DFT results

According to optB86b-vdW, a 6-layer stack of BN in Ab Bc Ab Bc Ca Bc stacking (sites lettered from the bottom, anions in capitals) (remark: not checked against measurements; this method probably binds layers somewhat too strongly) has an interlayer binding energy per interface of 25.66 meV/Å².